Compound	Space group	Theory	Lowest optical phonon at the zone centre (negative if imaginary) [cm⁻¹]
cubic Ti₃W₅	Im-3m	DFT (PBEsol)	117.7